DFT results

transition-state theory on rev-vdW-DF2//r2SCAN+rVV10 run on clean Si(001)-(2×1) terraces separated by rebonded SB steps, reaction H2O(g) → OH* + H* (dissociative adsorption) at the two atoms of the upper terrace's last dimer (bare Si and bare Si), 4.73 nm² cell (remark: r2SCAN+rVV10 missed its lab check on barriers; the steps were kept buckled, though a level form with spins is lower in some methods) finished: common logarithm of the barrier-crossing frequency per free site, in s⁻¹, from the gas at 1 Torr and 600 °C = 4.5, common logarithm of the barrier-crossing frequency per free site, in s⁻¹, from the gas at 1 Torr and 800 °C = 4.1, common logarithm of the barrier-crossing frequency per free site, in s⁻¹, from the gas at 1 Torr and 1000 °C = 3.9, log10 k (s⁻¹) for barrier crossing from the adsorbed state, 400 °C = 10.2, log10 k (s⁻¹) for barrier crossing from the adsorbed state, 600 °C = 10.8, log10 k (s⁻¹) for barrier crossing from the adsorbed state, 800 °C = 11.2
PBEsol + a Boltzmann size-effect model run on Li2AuIn [F-43m], averaged over orientations, single crystal with fully diffuse surfaces (remark: not checked against measurements; its bulk resistivity comes from a calculation that missed its lab check) finished: 295 K resistivity of a 5 nm-thick film = 17.6 μΩ cm, 295 K resistivity of a 10 nm-thick film = 13.3 μΩ cm, 295 K resistivity of a 20 nm-thick film = 10.9 μΩ cm, 295 K resistivity of a 50 nm-thick film = 9.52 μΩ cm
r2SCAN with HSE06 band edges run on cubic SrTiO3, Cr_i center (remark: a lower state may be missing; less sure for a partly filled d or f shell; an unsure finite-size correction; the host's gap is unsure) finished: (5+/6+) CTL above the VBM = 0.53 eV, (5+/6+) CTL below the CBM = 2.80 eV, (4+/5+) CTL above the VBM = 1.18 eV, (4+/5+) CTL below the CBM = 2.15 eV
rev-vdW-DF2 run on elementary step Mo(HCl)NCl3* → MoNCl3* + HCl* on the Mo/N termination of β-Mo2N(001) (remark: this method missed its lab check; only an estimate, as no saddle converged) finished: reaction barrier measured from the adsorbed reactant = 0.19 eV
r2SCAN meta-GGA run on α-Al2O3 [No. 167], Hf_Al center, net spin 0 μB at charge +1 and 1 μB at charge 0 (remark: such values missed their lab check) finished: relaxation energy in charge state +1, from the equilibrium geometry of charge state 0 = 1.11 eV, dimensionless Huang–Rhys coupling constant S for the defect relaxing in charge state +1 from its charge 0 geometry = 15, effective vibrational energy ħΩ of the charge +1 state along the +1/0 configuration coordinate = 61 meV, relaxation energy in charge state 0, from the equilibrium geometry of charge state +1 = 1.07 eV, dimensionless Huang–Rhys coupling constant S for the defect relaxing in charge state 0 from its charge +1 geometry = 15, effective vibrational energy ħΩ of the charge 0 state along the +1/0 configuration coordinate = 60 meV
r2SCAN meta-GGA run on 4 atomic planes of cubic (rock-salt) HfN(001) sandwiched between two fcc Ir(111) electrodes, listed from the bottom up, matched at 5:3:5 surface cells, strained by up to 2.7%, each crystal's close-packed rows turned from the last one's by 14° then 14°, the two leads aligned (remark: an idealized interface) finished: areal Bader charge density of the bottom Ir = -6.1 e/nm², Q_Bader/A of the HfN = 12.3 e/nm², Bader charge per area on the upper Ir (positive = electron loss) = -6.1 e/nm²
DFT (PBEsol) run on Σ19(532)[-111] symmetric tilt GB in bcc W (remark: not checked against measurements) finished: interfacial work of separation = 5.51 J/m2
PBEsol ΔSCF on r2SCAN+rVV10 geometries run on bare TiN(100), Si atom (bonded to O and 3 C) of intact adsorbed SiMe3(OEt), coverage 0.86 per nm² (remark: its lab check passed, but had no case like this; the hole is probably overscreened in this small cell) finished: BE(Si 2p3/2) relative to the Fermi edge with single-line experimental calibration = 102.64 eV